1. lone ruthenium atom on cobalt (0001) carrying 25% of a monolayer of sulfur: RPBE (remark: the added element's arrangement is assumed) distance to the nearest Co atom (at the easiest hop's saddle) 2.38 Å, height above the clean surface's outermost atom (at the easiest hop's saddle) 0.32 Å, Bader charge (at the easiest hop's saddle) 0.29 e, magnitude of its Hirshfeld spin moment (at the easiest hop's saddle) 2.20 μB